Relaxed structures from a DFT study of N on O's site next to Zr on Al's site in Al2O3 (R-3c)

They can include metastable forms and reference structures, such as a clean host or a free molecule. Learned potentials proposed many of the starting structures, and made any amorphous part.

A periodic cell (Al75NO113Zr, charge +1, net moment 1 μB), relaxed in HSE06:
190
Lattice="4.7529 10.9763 -4.3267 7.1293 -9.6043 -4.3267 -11.8822 -1.372 -4.3267" pbc="T T T"
O -0.724 -1.478 -11.9
O 1.651 0.114 -11.894
O -0.922 1.375 -11.89
Al 0.001 0.002 -11.059
Al 0.009 -2.737 -10.573
Al -2.372 1.372 -10.576
Al 2.376 1.37 -10.578
O 5.486 1.258 -9.753
O -1.651 -5.359 -9.723
O -3.834 -4.104 -9.719
O 0.922 -4.116 -9.733
O 3.101 -2.853 -9.732
O -1.644 -2.85 -9.734
O -4.015 -1.265 -9.739
O 0.729 -1.256 -9.736
O 5.489 -1.258 -9.738
O -1.453 0.001 -9.735
O 3.301 -0.002 -9.744
O -4.022 1.256 -9.74
O 0.731 1.265 -9.728
O -1.65 2.854 -9.736
O 3.103 2.857 -9.733
O -3.829 4.11 -9.734
O 0.924 4.118 -9.725
O -1.651 5.377 -9.728
Al -4.764 -5.475 -8.876
Al 0.004 -5.484 -8.888
Al -2.374 -1.371 -8.894
Al 2.378 -1.371 -8.899
Al 7.137 -1.362 -8.894
Al -4.741 2.732 -8.893
Al -0.006 2.747 -8.908
Al 4.755 2.731 -8.921
Al -2.374 6.862 -8.891
Al -4.756 -8.225 -8.384
Al -2.381 -4.111 -8.399
Al 2.375 -4.118 -8.406
Al -4.751 -0.004 -8.417
Al -0.005 -0.007 -8.422
Al 4.764 -0.016 -8.43
Al 9.512 0.005 -8.418
Al -2.385 4.117 -8.415
Al 2.379 4.116 -8.424
Al -4.75 8.236 -8.407
O -0.924 -9.596 -7.58
O -3.103 -8.342 -7.565
O -5.484 -6.745 -7.553
O -0.733 -6.749 -7.575
O -3.299 -5.483 -7.559
O 1.452 -5.489 -7.568
O -5.483 -4.227 -7.563
O -0.73 -4.23 -7.568
O 4.023 -4.228 -7.564
O -3.105 -2.631 -7.567
O 1.644 -2.637 -7.571
O 6.385 -2.613 -7.56
O -5.671 -1.375 -7.575
O -0.924 -1.372 -7.576
O 3.829 -1.377 -7.578
O 8.587 -1.367 -7.576
O -3.108 -0.116 -7.576
O 1.645 -0.124 -7.582
O 6.409 -0.113 -7.578
O -5.483 1.485 -7.577
O -0.736 1.475 -7.576
O 4.045 1.469 -7.611
O 8.787 1.482 -7.575
O -3.297 2.738 -7.573
O 6.225 2.735 -7.583
O -5.441 4.014 -7.56
O -0.736 3.997 -7.583
O 8.778 4.002 -7.571
O -7.849 5.615 -7.567
O -3.098 5.605 -7.568
O -5.668 6.865 -7.564
O -0.922 6.869 -7.571
O -3.102 8.125 -7.571
O 1.468 2.748 -7.542
O 4.02 4.011 -7.543
O 1.652 5.584 -7.532
Al 2.399 1.324 -6.774
Al 4.789 5.522 -6.756
Al -7.129 -6.865 -6.727
Al -2.378 -6.858 -6.732
Al 2.375 -6.862 -6.733
Al -4.754 -2.743 -6.731
Al -0.008 -2.745 -6.735
Al 4.74 -2.74 -6.719
Al 9.509 -2.708 -6.709
Al -7.122 1.369 -6.719
Al -2.399 1.359 -6.733
Al 7.156 1.353 -6.735
Al -4.736 5.502 -6.715
Al -0.04 5.497 -6.743
Al -2.375 9.612 -6.741
Al 2.378 -9.603 -6.257
Al -7.132 -1.378 -6.251
Al -2.381 -1.375 -6.254
Al 2.367 -1.404 -6.256
Al -0.054 2.69 -6.287
Al 4.839 2.715 -6.307
Al 2.363 6.937 -6.292
Al -4.757 -5.487 -6.24
Al 0.002 -5.486 -6.249
Al 4.741 -5.48 -6.243
Al 7.127 -1.372 -6.244
Al -4.751 2.746 -6.243
Al -9.542 2.791 -6.188
Al -2.387 6.876 -6.248
Al 7.157 6.865 -6.249
O 3.218 2.47 -5.473
O 3.104 -8.121 -5.411
O 0.916 -6.862 -5.405
O 5.66 -6.856 -5.396
O -1.648 -5.603 -5.402
O 3.099 -5.602 -5.407
O 7.836 -5.591 -5.368
O -8.769 -4 -5.405
O -4.023 -4.008 -5.398
O 0.728 -4.005 -5.409
O 5.477 -4.003 -5.401
O 3.296 -2.755 -5.407
O -6.207 -2.744 -5.409
O -1.458 -2.742 -5.418
O -8.782 -1.48 -5.411
O -4.028 -1.484 -5.411
O 0.719 -1.485 -5.414
O 5.482 -1.49 -5.406
O -6.414 0.115 -5.411
O -1.657 0.11 -5.415
O 3.108 0.053 -5.412
O -8.612 1.379 -5.437
O -3.843 1.366 -5.412
O 0.933 1.367 -5.412
O 5.699 1.353 -5.421
O -6.4 2.63 -5.397
O -1.669 2.62 -5.411
O -4.026 4.229 -5.401
O 0.571 4.202 -5.412
O 5.47 4.234 -5.405
O -1.483 5.51 -5.396
O 3.387 5.657 -5.435
O 0.733 6.73 -5.399
O 5.529 6.77 -5.397
O 3.109 8.369 -5.414
O 0.923 9.605 -5.416
Zr 2.426 4.099 -4.701
Al 4.75 -8.233 -4.563
Al -2.368 -4.112 -4.585
Al 2.375 -4.119 -4.566
Al -9.513 -0.002 -4.566
Al -4.761 -0.003 -4.571
Al -0.022 -0.008 -4.565
Al 4.774 -0.014 -4.571
Al -2.388 4.11 -4.564
Al 4.758 8.251 -4.566
Al 2.387 -6.862 -4.096
Al -4.756 -2.738 -4.094
Al 0.007 -2.737 -4.096
Al 4.75 -2.748 -4.079
Al 2.388 1.228 -4.099
Al -7.124 1.377 -4.08
Al -2.388 1.37 -4.089
Al -0.073 5.523 -4.053
Al 4.849 5.557 -4.06
O -0.919 -4.102 -3.267
O -5.482 -1.258 -3.254
O -3.305 0.003 -3.25
O 4.035 1.249 -3.255
O 1.662 -5.38 -3.249
O 3.835 -4.12 -3.24
O 1.652 -2.865 -3.245
O -3.106 -2.846 -3.25
O -0.737 -1.265 -3.25
O 4.026 -1.265 -3.24
O 1.44 -0.055 -3.244
O -0.747 1.244 -3.241
O -5.482 1.261 -3.246
N 1.661 2.751 -3.176
O -3.108 2.855 -3.245
O -0.929 4.112 -3.231
O 3.908 4.184 -3.203
O 1.597 5.417 -3.197
Al 2.38 -1.394 -2.392
Al -2.377 -1.347 -2.407
Al -0.056 2.715 -2.348
Al -0.001 -0.012 -1.92
O 0.925 -1.372 -1.076
O -1.651 -0.105 -1.083
O 0.709 1.47 -1.056

A periodic cell (Al75NO113Zr), relaxed in HSE06:
190
Lattice="4.7529 10.9763 -4.3267 7.1293 -9.6043 -4.3267 -11.8822 -1.372 -4.3267" pbc="T T T"
O -0.732 -1.484 -11.897
O 1.644 0.114 -11.898
O -0.915 1.372 -11.908
Al -0.003 -0.002 -11.059
Al 0.006 -2.744 -10.574
Al -2.376 1.372 -10.575
Al 2.376 1.371 -10.575
O -1.644 -5.361 -9.728
O -3.83 -4.11 -9.73
O 0.922 -4.118 -9.732
O -1.644 -2.852 -9.737
O 3.102 -2.857 -9.738
O -4.01 -1.261 -9.748
O 0.727 -1.261 -9.741
O 5.479 -1.259 -9.738
O -1.453 -0.001 -9.742
O 3.297 0 -9.74
O -4.015 1.262 -9.735
O 0.726 1.26 -9.742
O 5.477 1.262 -9.734
O -1.647 2.857 -9.742
O 3.103 2.856 -9.739
O -3.83 4.106 -9.731
O 0.921 4.114 -9.739
O -1.651 5.375 -9.732
Al -4.758 -5.476 -8.882
Al 0.006 -5.488 -8.888
Al -2.375 -1.372 -8.897
Al 2.376 -1.373 -8.904
Al 7.126 -1.366 -8.895
Al -4.746 2.736 -8.888
Al -0.003 2.742 -8.904
Al 4.752 2.747 -8.897
Al -2.374 6.859 -8.89
Al -4.749 -8.223 -8.398
Al -2.372 -4.118 -8.411
Al 2.374 -4.115 -8.413
Al -4.749 -0.006 -8.409
Al -0.006 0 -8.42
Al 4.751 0 -8.414
Al 9.505 0.003 -8.413
Al -2.374 4.119 -8.412
Al 2.376 4.117 -8.417
Al -4.761 8.23 -8.398
O -0.924 -9.606 -7.569
O -3.105 -8.347 -7.571
O -5.484 -6.752 -7.562
O -0.724 -6.751 -7.573
O -3.294 -5.489 -7.569
O 1.457 -5.489 -7.571
O -5.48 -4.244 -7.568
O -0.724 -4.232 -7.571
O 4.017 -4.223 -7.569
O -3.086 -2.643 -7.568
O 1.643 -2.637 -7.576
O 6.399 -2.626 -7.573
O -5.591 -1.428 -7.589
O -0.919 -1.372 -7.574
O 3.832 -1.385 -7.591
O 8.582 -1.36 -7.574
O -3.099 -0.115 -7.576
O 1.646 -0.122 -7.595
O 6.401 -0.111 -7.578
O -5.434 1.503 -7.564
O -0.746 1.488 -7.595
O 4.021 1.489 -7.58
O 8.781 1.488 -7.575
O 1.445 2.743 -7.588
O 6.209 2.744 -7.576
O -3.283 2.755 -7.567
O -5.475 4.009 -7.568
O -0.728 4.009 -7.574
O 4.03 4.012 -7.586
O 8.78 4.003 -7.573
O -7.852 5.604 -7.57
O -3.103 5.6 -7.569
O 1.647 5.598 -7.574
O -5.673 6.857 -7.561
O -0.924 6.86 -7.572
O -3.106 8.12 -7.571
Al 2.362 1.364 -6.765
Al -7.13 -6.866 -6.727
Al -2.374 -6.86 -6.732
Al 2.375 -6.859 -6.725
Al -4.734 -2.767 -6.729
Al -0.005 -2.749 -6.732
Al 4.753 -2.739 -6.731
Al 9.509 -2.715 -6.73
Al -7.083 1.394 -6.719
Al -2.381 1.37 -6.738
Al 7.133 1.372 -6.731
Al -4.75 5.489 -6.727
Al -0.002 5.494 -6.732
Al 4.749 5.488 -6.733
Al -2.374 9.604 -6.73
Al -2.386 -1.382 -6.259
Al 2.376 -1.392 -6.272
Al 7.133 -1.369 -6.252
Al -0.015 2.748 -6.27
Al 4.761 2.746 -6.259
Al 2.37 6.875 -6.261
Al 2.371 -9.597 -6.244
Al -4.755 -5.496 -6.247
Al 0 -5.491 -6.249
Al 4.732 -5.472 -6.248
Al -7.094 -1.355 -6.246
Al -9.515 2.789 -6.225
Al -4.735 2.751 -6.247
Al 7.126 6.829 -6.246
Al -2.378 6.862 -6.25
O 3.141 0.079 -5.48
O 0.855 1.325 -5.489
O 3.079 2.708 -5.472
O 3.106 -8.118 -5.403
O 0.921 -6.86 -5.409
O 5.665 -6.855 -5.406
O -1.65 -5.602 -5.412
O 3.098 -5.601 -5.405
O 7.843 -5.586 -5.38
O -8.782 -4.032 -5.396
O -4.025 -4.012 -5.409
O 0.725 -4.011 -5.406
O 5.476 -4.005 -5.404
O -1.458 -2.75 -5.414
O 3.292 -2.754 -5.413
O -6.204 -2.747 -5.403
O -8.786 -1.502 -5.403
O -4.017 -1.49 -5.396
O 0.722 -1.498 -5.416
O 5.488 -1.496 -5.415
O -6.372 0.119 -5.35
O -1.674 0.106 -5.418
O -8.6 1.385 -5.406
O -3.825 1.379 -5.401
O 5.703 1.37 -5.437
O -6.394 2.639 -5.409
O -1.649 2.636 -5.405
O -4.022 4.231 -5.404
O 0.718 4.238 -5.413
O 5.478 4.225 -5.402
O -1.459 5.494 -5.406
O 3.303 5.519 -5.42
O 5.481 6.741 -5.403
O 0.722 6.757 -5.415
O 3.098 8.347 -5.407
O 0.919 9.609 -5.409
Al 4.748 -8.231 -4.56
Al -2.379 -4.12 -4.572
Al 2.371 -4.121 -4.563
Al -9.499 -0.003 -4.558
Al -4.736 0 -4.552
Al -0.058 -0.04 -4.6
Al 4.808 -0.012 -4.561
Al -2.378 4.122 -4.565
Al 2.368 4.208 -4.587
Al 4.745 8.221 -4.557
Al 2.375 -6.865 -4.085
Al -0.005 -2.755 -4.085
Al 4.749 -2.758 -4.085
Al -4.758 -2.742 -4.087
Al -7.119 1.365 -4.081
Al -2.379 1.382 -4.089
Al -0.011 5.503 -4.084
Al 4.765 5.491 -4.083
Zr 2.418 1.377 -3.909
O -0.777 -1.281 -3.258
O -0.709 1.259 -3.256
O 1.647 5.44 -3.255
O 1.646 -5.391 -3.24
O -0.926 -4.118 -3.249
O 3.828 -4.132 -3.244
O -3.113 -2.862 -3.245
O 1.641 -2.89 -3.236
O -5.473 -1.263 -3.231
O 4.024 -1.306 -3.241
O 1.369 -0.179 -3.212
O -3.296 0.01 -3.241
N 4.194 1.247 -3.228
O -5.475 1.267 -3.227
O -3.103 2.859 -3.239
O 1.549 3.033 -3.206
O -0.943 4.136 -3.238
O 3.815 4.137 -3.246
Al 2.4 -1.451 -2.363
Al -2.401 -1.377 -2.405
Al -0.065 2.773 -2.366
Al -0.023 -0.041 -1.91
O 0.912 -1.396 -1.056
O -1.656 -0.109 -1.081
O 0.742 1.478 -1.118

A periodic cell (Al75NO113Zr, charge -1, net moment 1 μB), relaxed in HSE06:
190
Lattice="4.7529 10.9763 -4.3267 7.1293 -9.6043 -4.3267 -11.8822 -1.372 -4.3267" pbc="T T T"
O -0.759 -1.488 -11.951
O 1.647 0.119 -11.892
O -0.932 1.38 -11.911
Al -0.045 0.003 -11.06
Al -0.053 -2.773 -10.601
Al -2.396 1.393 -10.574
Al 2.363 1.419 -10.597
O 3.212 -3.061 -9.769
O 0.467 -1.252 -9.815
O 3.461 0.235 -9.808
O 0.706 1.284 -9.769
O -1.655 -5.381 -9.74
O -3.843 -4.127 -9.738
O 0.918 -4.124 -9.739
O -1.689 -2.874 -9.744
O -4.027 -1.256 -9.732
O 5.487 -1.259 -9.739
O -1.528 0.049 -9.72
O -4.04 1.271 -9.735
O 5.573 1.303 -9.725
O -1.652 2.871 -9.74
O 3.108 2.891 -9.743
O -3.836 4.116 -9.739
O 0.918 4.124 -9.739
O -1.647 5.38 -9.745
Zr 2.379 -1.342 -8.977
Al -4.757 -5.491 -8.892
Al -0.012 -5.486 -8.892
Al -2.379 -1.365 -8.898
Al 7.131 -1.379 -8.89
Al -4.759 2.748 -8.895
Al 0.003 2.744 -8.895
Al 4.763 2.746 -8.896
Al -2.382 6.852 -8.899
Al -4.751 -8.231 -8.418
Al 2.382 -4.185 -8.387
Al -2.387 -4.113 -8.415
Al -4.756 0 -8.412
Al -0.028 0.011 -8.369
Al 4.796 0.036 -8.402
Al 9.489 0.002 -8.427
Al -2.371 4.105 -8.423
Al 2.381 4.116 -8.416
Al -4.756 8.237 -8.403
O -0.904 -9.574 -7.629
O -3.1 -8.327 -7.583
O -5.48 -6.75 -7.575
O -0.731 -6.747 -7.577
O -3.302 -5.486 -7.575
O 1.446 -5.529 -7.568
O -5.484 -4.234 -7.562
O -0.743 -4.239 -7.57
O 4.042 -4.248 -7.561
O -3.126 -2.641 -7.575
O 6.417 -2.643 -7.567
O -5.675 -1.37 -7.562
O -0.966 -1.395 -7.565
O 8.584 -1.377 -7.577
O -3.121 -0.112 -7.56
O 6.436 -0.103 -7.569
O -5.486 1.483 -7.572
O -0.757 1.513 -7.57
O 4.058 1.514 -7.564
O 8.771 1.493 -7.582
O -3.304 2.739 -7.577
O 1.451 2.764 -7.57
O 6.222 2.762 -7.56
O -5.485 3.997 -7.577
O -0.728 4.01 -7.576
O 4.029 4.017 -7.575
O 8.778 4.015 -7.571
O -7.87 5.594 -7.576
O -3.091 5.582 -7.604
O 1.652 5.601 -7.575
O -0.912 6.853 -7.574
O 1.631 -2.798 -7.476
O 3.981 -1.333 -7.48
N 1.6 -0.123 -7.508
O -5.67 6.861 -7.55
O -3.107 8.124 -7.546
Al -7.128 -6.852 -6.732
Al 2.382 -6.872 -6.724
Al -2.375 -6.844 -6.731
Al -0.008 -2.757 -6.714
Al 9.485 -2.753 -6.731
Al -4.758 -2.747 -6.73
Al 4.772 -2.749 -6.707
Al 2.365 1.349 -6.749
Al -7.138 1.372 -6.735
Al -2.384 1.372 -6.729
Al 7.134 1.382 -6.727
Al -4.736 5.452 -6.734
Al 0.015 5.472 -6.731
Al 4.753 5.489 -6.731
Al -2.349 9.657 -6.747
Al 2.414 -9.594 -6.251
Al -4.754 -5.487 -6.252
Al 4.756 -5.493 -6.251
Al -2.381 -1.378 -6.254
Al -9.509 2.742 -6.257
Al -4.759 2.716 -6.251
Al 4.75 2.743 -6.252
Al -2.324 6.837 -6.273
Al 2.377 6.857 -6.253
Al 0 -5.494 -6.245
Al -7.129 -1.368 -6.247
Al 7.131 -1.368 -6.245
Al 2.362 -1.345 -6.245
Al 0.004 2.735 -6.248
Al 7.127 6.861 -6.249
O 3.124 -8.107 -5.413
O 0.928 -6.861 -5.405
O 5.679 -6.858 -5.408
O -1.653 -5.59 -5.411
O 3.104 -5.595 -5.406
O 7.857 -5.599 -5.41
O -8.782 -4.004 -5.399
O -4.03 -4.007 -5.406
O 0.705 -4.035 -5.367
O 5.482 -4.012 -5.403
O -1.469 -2.751 -5.404
O -6.212 -2.745 -5.399
O 3.306 -2.736 -5.389
O -8.776 -1.486 -5.403
O -4.026 -1.49 -5.407
O 0.713 -1.52 -5.363
O 5.514 -1.492 -5.365
O -6.392 0.115 -5.417
O -1.646 0.107 -5.408
O 3.12 0.118 -5.356
O -8.586 1.38 -5.425
O -3.829 1.357 -5.41
O 0.91 1.404 -5.355
O 5.677 1.373 -5.403
O -6.41 2.632 -5.414
O -1.649 2.628 -5.405
O 3.107 2.636 -5.409
O -4.032 4.152 -5.393
O 0.737 4.225 -5.411
O 5.476 4.232 -5.407
O -1.43 5.468 -5.413
O 3.296 5.488 -5.408
O 0.731 6.746 -5.412
O 5.478 6.753 -5.401
O 3.1 8.336 -5.423
O 0.93 9.596 -5.415
Al 4.76 -8.229 -4.566
Al -2.379 -4.116 -4.567
Al 2.373 -4.108 -4.57
Al -9.493 0.006 -4.575
Al -4.75 -0.005 -4.569
Al 0.009 -0.005 -4.574
Al 4.758 -0.003 -4.56
Al -2.373 4.105 -4.568
Al 2.381 4.108 -4.572
Al 4.742 8.243 -4.574
Al 2.379 -6.852 -4.083
Al -4.751 -2.747 -4.091
Al 0 -2.749 -4.077
Al 4.75 -2.739 -4.078
Al -7.118 1.388 -4.102
Al -2.368 1.367 -4.087
Al 2.38 1.368 -4.093
Al 0.004 5.48 -4.09
Al 4.749 5.489 -4.092
O -5.467 -1.258 -3.253
O -5.467 1.261 -3.257
O 3.833 4.12 -3.251
O 1.652 -5.375 -3.236
O -0.926 -4.116 -3.236
O 3.832 -4.114 -3.24
O -3.108 -2.859 -3.248
O 1.65 -2.859 -3.228
O -0.729 -1.264 -3.236
O 4.031 -1.263 -3.223
O -3.289 -0.005 -3.246
O 1.455 -0.002 -3.232
O -0.73 1.256 -3.235
O 4.027 1.263 -3.232
O -3.096 2.845 -3.237
O 1.656 2.858 -3.238
O -0.912 4.108 -3.247
O 1.648 5.372 -3.249
Al -2.37 -1.381 -2.407
Al 2.377 -1.371 -2.398
Al 0.005 2.74 -2.407
Al -0.001 0 -1.926
O 0.923 -1.37 -1.077
O -1.653 -0.108 -1.09
O 0.732 1.484 -1.08

A periodic cell (Al75NO113Zr, charge +1, net moment 1 μB), relaxed in DD-r2SCAN (32.2% exact exchange):
190
Lattice="4.7188 10.8976 -4.2966 7.0782 -9.5354 -4.2966 -11.797 -1.3622 -4.2966" pbc="T T T"
O -0.72 -1.466 -11.817
O 1.637 0.113 -11.811
O -0.916 1.365 -11.806
Al -0.001 0.002 -10.981
Al 0.008 -2.717 -10.499
Al -2.357 1.362 -10.503
Al 2.358 1.361 -10.505
O -1.64 -5.32 -9.655
O -3.809 -4.075 -9.652
O 0.914 -4.086 -9.664
O -1.633 -2.828 -9.665
O 3.078 -2.832 -9.664
O -3.987 -1.258 -9.671
O 0.723 -1.248 -9.668
O 5.449 -1.25 -9.67
O -1.445 0.001 -9.667
O 3.275 -0.003 -9.676
O -3.995 1.248 -9.672
O 5.446 1.249 -9.684
O 0.725 1.257 -9.659
O -1.64 2.832 -9.668
O 3.08 2.836 -9.663
O -3.804 4.08 -9.665
O 0.916 4.088 -9.656
O -1.64 5.339 -9.66
Al 4.72 2.71 -8.858
Al -4.73 -5.436 -8.813
Al 0.003 -5.444 -8.825
Al -2.358 -1.361 -8.831
Al 2.359 -1.362 -8.836
Al 7.085 -1.353 -8.831
Al -4.709 2.712 -8.83
Al -0.008 2.728 -8.844
Al -2.358 6.813 -8.828
Al -4.718 -0.005 -8.358
Al -0.006 -0.008 -8.364
Al 4.729 -0.017 -8.372
Al 9.443 0.005 -8.36
Al -2.369 4.087 -8.357
Al 2.361 4.086 -8.366
Al -4.723 -8.167 -8.326
Al -2.365 -4.082 -8.341
Al 2.356 -4.089 -8.348
Al -4.717 8.178 -8.349
O 4.015 1.457 -7.558
O -0.918 -9.527 -7.527
O -3.083 -8.281 -7.511
O -5.445 -6.698 -7.5
O -0.73 -6.701 -7.521
O 1.441 -5.45 -7.514
O -3.276 -5.444 -7.506
O -5.445 -4.197 -7.51
O -0.726 -4.199 -7.514
O 3.992 -4.197 -7.511
O -3.085 -2.613 -7.514
O 1.631 -2.619 -7.518
O 6.338 -2.595 -7.507
O -5.63 -1.366 -7.522
O -0.918 -1.363 -7.523
O 3.801 -1.368 -7.525
O 8.525 -1.357 -7.523
O -3.088 -0.115 -7.523
O 1.632 -0.124 -7.53
O 6.362 -0.112 -7.525
O -5.445 1.473 -7.524
O -0.732 1.464 -7.522
O 8.722 1.471 -7.522
O -3.274 2.718 -7.52
O 1.458 2.729 -7.486
O 6.179 2.716 -7.529
O -5.403 3.986 -7.507
O -0.733 3.969 -7.53
O 3.987 3.983 -7.485
O 8.713 3.974 -7.518
O 1.64 5.541 -7.475
O -7.794 5.576 -7.513
O -3.078 5.564 -7.515
O -5.627 6.816 -7.51
O -0.916 6.82 -7.518
O -3.081 8.068 -7.518
Al -7.079 -6.817 -6.678
Al -2.362 -6.808 -6.684
Al 2.356 -6.813 -6.685
Al -4.721 -2.724 -6.682
Al -0.009 -2.726 -6.687
Al 4.705 -2.721 -6.671
Al 9.44 -2.689 -6.662
Al -2.384 1.349 -6.685
Al 2.381 1.313 -6.727
Al 7.104 1.342 -6.687
Al -7.073 1.359 -6.672
Al -4.704 5.462 -6.667
Al -0.043 5.456 -6.694
Al 4.754 5.485 -6.707
Al -2.359 9.543 -6.693
Al 4.804 2.693 -6.262
Al 2.359 -9.534 -6.214
Al -4.724 -5.448 -6.197
Al 0.001 -5.447 -6.205
Al 4.704 -5.441 -6.199
Al -7.082 -1.368 -6.207
Al -2.365 -1.365 -6.211
Al 2.349 -1.397 -6.213
Al 7.074 -1.362 -6.201
Al -4.719 2.727 -6.199
Al -0.057 2.67 -6.243
Al -2.372 6.827 -6.205
Al 7.106 6.816 -6.205
Al 2.346 6.89 -6.248
Al -9.473 2.772 -6.147
O 3.08 -8.064 -5.372
O 0.906 -6.813 -5.366
O 5.616 -6.807 -5.357
O -1.637 -5.562 -5.363
O 3.075 -5.562 -5.369
O -8.706 -3.971 -5.368
O -3.995 -3.981 -5.359
O 0.722 -3.977 -5.371
O 5.437 -3.975 -5.363
O -6.164 -2.724 -5.37
O -1.45 -2.722 -5.38
O 3.271 -2.737 -5.369
O -8.719 -1.469 -5.372
O -4 -1.473 -5.373
O 0.713 -1.474 -5.376
O 5.442 -1.479 -5.367
O 3.085 0.047 -5.374
O -6.368 0.113 -5.373
O -1.646 0.108 -5.377
O 5.657 1.342 -5.383
O -8.551 1.37 -5.398
O -3.818 1.356 -5.374
O 0.925 1.355 -5.375
O 3.197 2.443 -5.434
O -6.355 2.612 -5.359
O -1.66 2.601 -5.373
O -3.999 4.197 -5.363
O 0.558 4.17 -5.372
O 5.428 4.202 -5.366
O -1.476 5.471 -5.357
O 3.367 5.627 -5.396
O 0.728 6.682 -5.361
O 5.492 6.724 -5.359
O 3.087 8.31 -5.376
O 0.915 9.536 -5.378
O 7.78 -5.55 -5.331
Zr 2.41 4.073 -4.681
Al -2.352 -4.081 -4.551
Al 4.714 -8.174 -4.529
Al 2.356 -4.09 -4.533
Al -9.446 -0.002 -4.533
Al -4.729 -0.003 -4.538
Al -0.023 -0.008 -4.533
Al 4.739 -0.016 -4.538
Al -2.373 4.08 -4.53
Al 4.724 8.193 -4.533
Al 2.368 -6.813 -4.068
Al -4.724 -2.718 -4.066
Al 0.006 -2.716 -4.069
Al 4.715 -2.729 -4.051
Al 2.372 1.215 -4.074
Al -7.076 1.367 -4.053
Al -2.373 1.36 -4.06
Al -0.075 5.482 -4.024
Al 4.814 5.52 -4.031
O 1.648 -5.343 -3.225
O -0.912 -4.072 -3.246
O 3.807 -4.091 -3.217
O -3.086 -2.825 -3.226
O 1.639 -2.844 -3.223
O -5.445 -1.25 -3.231
O -0.733 -1.256 -3.227
O 3.996 -1.258 -3.217
O 1.43 -0.055 -3.221
O -3.283 0.003 -3.227
O -0.744 1.235 -3.218
O 4.004 1.239 -3.232
O -5.445 1.252 -3.223
N 1.646 2.729 -3.158
O -3.088 2.834 -3.222
O -0.924 4.082 -3.207
O 3.879 4.154 -3.181
O 1.584 5.379 -3.176
Al 2.362 -1.384 -2.374
Al -2.361 -1.336 -2.39
Al -0.059 2.695 -2.329
Al -0.002 -0.012 -1.907
O 0.917 -1.362 -1.068
O -1.64 -0.102 -1.075
O 0.702 1.459 -1.048
